Calculated properties

PET-OMat-S (machine-learned potential) gives MgPd5 (Cmmm) a G_H of 42.62 GPa, a Hill-averaged Young's modulus of 115.9 GPa, a Poisson's ratio ν_H in the Hill approximation of 0.360, a longitudinal acoustic velocity (polycrystalline average) of 4.425 km s⁻¹, an aggregate shear-wave velocity V_S of 2.071 km s⁻¹ and a Θ_D (elastic) of 278.4 K. PET-MAD-S 1.6 (machine-learned potential) predicts that AlBiIn2P2 (P-3m1) has a G_H of 15.81 GPa, a Hill-averaged Young's modulus of 43.89 GPa, a c11 of 108.9 GPa, a c12 of 52.90 GPa, a c13 of 46.07 GPa and a c33 of 86.83 GPa. MACE-MPA-0 (machine-learned potential) predicts that OSc2Se (R-3m) has a G_H of 53.79 GPa, a Hill-averaged Young's modulus of 134.8 GPa, a c11 of 165.1 GPa, a c12 of 67.29 GPa, a c13 of 58.05 GPa and a c33 of 129.9 GPa. PET-OMAD-S (machine-learned potential) predicts that PdSi2V2 (Immm) has a G_H of 82.42 GPa, a Hill-averaged Young's modulus of 214.6 GPa, a Poisson's ratio ν_H in the Hill approximation of 0.302, a longitudinal acoustic velocity (polycrystalline average) of 6.672 km s⁻¹, an aggregate shear-wave velocity V_S of 3.555 km s⁻¹ and a Θ_D (elastic) of 497.0 K. PET-OMat-S (machine-learned potential) predicts that Rh4TaV3 (I4/mmm) has a G_H of 90.32 GPa, a Hill-averaged Young's modulus of 237.4 GPa, a highest zone-center phonon frequency of the computed cell of 250.0 cm-1, an E_mix (ref. VRh and TaRh, both P4/mmm) of 14.12 meV atom⁻¹, a Poisson's ratio ν_H in the Hill approximation of 0.314 and a longitudinal acoustic velocity (polycrystalline average) of 5.556 km s⁻¹. PET-OMat-S (machine-learned potential) predicts that B4Co2Nb (Immm) has a G_H of 172.9 GPa, a Hill-averaged Young's modulus of 431.4 GPa, a Poisson's ratio ν_H in the Hill approximation of 0.248, a longitudinal acoustic velocity (polycrystalline average) of 8.555 km s⁻¹, an aggregate shear-wave velocity V_S of 4.954 km s⁻¹ and a Θ_D (elastic) of 800.5 K. MACE-MPA-0 (machine-learned potential) predicts that TiGe3Te8 (P2) has a G_H of 9.79 GPa, a Hill-averaged Young's modulus of 26.61 GPa, a highest zone-center phonon frequency of the computed cell of 173.7 cm-1, a Poisson's ratio ν_H in the Hill approximation of 0.359, a longitudinal acoustic velocity (polycrystalline average) of 2.734 km s⁻¹ and an aggregate shear-wave velocity V_S of 1.281 km s⁻¹. MACE-MPA-0 (machine-learned potential) predicts that Ag2Cs2S3SeZr (P1) has a G_H of 12.24 GPa, a Hill-averaged Young's modulus of 30.98 GPa, a Poisson's ratio ν_H in the Hill approximation of 0.265, a longitudinal acoustic velocity (polycrystalline average) of 2.960 km s⁻¹, an aggregate shear-wave velocity V_S of 1.673 km s⁻¹ and a Θ_D (elastic) of 175.3 K. rVV10 gives Br6Li2Re (R-3) (remark: not the ground state) a G_H of 10.50 GPa, a Hill-averaged Young's modulus of 26.72 GPa, a c11 of 44.12 GPa, a c12 of 13.57 GPa, a c13 of 9.18 GPa and a c33 of 28.65 GPa. CAM-B3LYP gives Al2Li2SeTe3 (C2) a G_H of 18.78 GPa, a Hill-averaged Young's modulus of 47.42 GPa, a highest zone-center phonon frequency of the computed cell of 362.8 cm-1, a Poisson's ratio ν_H in the Hill approximation of 0.262, a longitudinal acoustic velocity (polycrystalline average) of 3.871 km s⁻¹ and an aggregate shear-wave velocity V_S of 2.197 km s⁻¹. PET-MAD-S 1.6 (machine-learned potential) gives TaNb3C2P2 (P3m1) a G_H of 121.0 GPa, a Hill-averaged Young's modulus of 303.9 GPa, a c11 of 322.4 GPa, a c12 of 125.8 GPa, a c13 of 149.5 GPa and a c33 of 376.2 GPa. MACE-MPA-0 (machine-learned potential) gives IrRh2Pt (I4/mmm) a G_H of 149.9 GPa, a Hill-averaged Young's modulus of 387.5 GPa, a c11 of 460.9 GPa, a c12 of 236.5 GPa, a c13 of 236.8 GPa and a c33 of 459.3 GPa. LDA predicts that AlS3Si (P-31m) has a G_H of 21.80 GPa, a Hill-averaged Young's modulus of 55.42 GPa, a c11 of 170.0 GPa, a c12 of 41.72 GPa and a c13 of 7.95 GPa. PET-OMat-S (machine-learned potential) predicts that As3BGa4Sb2 (Cm) has a G_H of 38.68 GPa, a Hill-averaged Young's modulus of 95.57 GPa, a Poisson's ratio ν_H in the Hill approximation of 0.235, a theoretical Vickers hardness (H_v, empirical model) of 5.841 GPa, a longitudinal acoustic velocity (polycrystalline average) of 4.593 km s⁻¹ and an aggregate shear-wave velocity V_S of 2.702 km s⁻¹. PET-OMAD-S (machine-learned potential) gives Al2CaTe4 (I422) a G_H of 15.75 GPa, a Hill-averaged Young's modulus of 39.94 GPa, a c11 of 36.51 GPa, a c12 of 25.01 GPa, a c13 of 15.51 GPa and a c33 of 80.95 GPa. PET-MAD-S 1.6 (machine-learned potential) gives Mg4CdTe5 (R3m) a G_H of 12.10 GPa, a Hill-averaged Young's modulus of 32.62 GPa, a c11 of 55.66 GPa, a c12 of 27.73 GPa, a c13 of 24.02 GPa and a c33 of 59.84 GPa. PET-OMat-S (machine-learned potential) gives Fe2NaTe4Tl (C2) (remark: doubtful: it relaxed to a cell whose proportions differ from the given one's by over 8%) a G_H of 2.80 GPa, a Hill-averaged Young's modulus of 7.81 GPa, a Poisson's ratio ν_H in the Hill approximation of 0.395, a longitudinal acoustic velocity (polycrystalline average) of 1.674 km s⁻¹, an aggregate shear-wave velocity V_S of 0.699 km s⁻¹ and a Θ_D (elastic) of 75.12 K. Stillinger-Weber (force field) gives Cd3HgSTe3 (Pm) a G_H of 20.86 GPa, a Hill-averaged Young's modulus of 54.36 GPa, a Poisson's ratio ν_H in the Hill approximation of 0.303, a longitudinal acoustic velocity (polycrystalline average) of 3.426 km s⁻¹, an aggregate shear-wave velocity V_S of 1.821 km s⁻¹ and a Θ_D (elastic) of 191.9 K. PET-MAD-S 1.6 (machine-learned potential) gives AlCu2InO16W4 (C2) a G_H of 51.79 GPa, a Hill-averaged Young's modulus of 137.2 GPa, a highest zone-center phonon frequency of the computed cell of 859.1 cm-1, an E_mix (ref. CuInW2O8 and CuAlW2O8, both C2/c) of 11.68 meV atom⁻¹, a Poisson's ratio ν_H in the Hill approximation of 0.325 and a longitudinal acoustic velocity (polycrystalline average) of 5.041 km s⁻¹. Hartree-Fock gives Li6YLuAs4 (C2/m) a G_H of 46.22 GPa, a Hill-averaged Young's modulus of 108.2 GPa, a highest zone-center phonon frequency of the computed cell of 449.1 cm-1, an E_mix (ref. Li3YAs2 and Li3LuAs2, both P-3m1) of 0.395 meV atom⁻¹, a Poisson's ratio ν_H in the Hill approximation of 0.170 and a longitudinal acoustic velocity (polycrystalline average) of 5.103 km s⁻¹. PET-OMAD-S (machine-learned potential) predicts that AuIrMg4Sn2 (P-6m2) has a G_H of 26.70 GPa, a Hill-averaged Young's modulus of 72.14 GPa, a c11 of 138.4 GPa, a c12 of 107.3 GPa, a c13 of 27.98 GPa and a c33 of 138.5 GPa. MACE-MPA-0 (machine-learned potential) gives cesium niobate (P4mm) a G_H of 19.66 GPa, a Hill-averaged Young's modulus of 52.91 GPa, a c11 of 96.82 GPa, a c12 of 86.39 GPa, a c13 of 35.91 GPa and a c33 of 57.07 GPa. rVV10 predicts that Pb6SSeTe4 (P3m1) has a G_H of 24.93 GPa, a Hill-averaged Young's modulus of 62.86 GPa, a c11 of 75.37 GPa, a c12 of 22.57 GPa and a c13 of 33.84 GPa. HSE06 predicts that AlHgScZn (F-43m) has a G_H of 5.17 GPa, a Hill-averaged Young's modulus of 15.17 GPa, a c11 of 81.49 GPa, a c12 of 80.33 GPa, a c44 of 14.55 GPa and a Poisson's ratio ν_H in the Hill approximation of 0.469.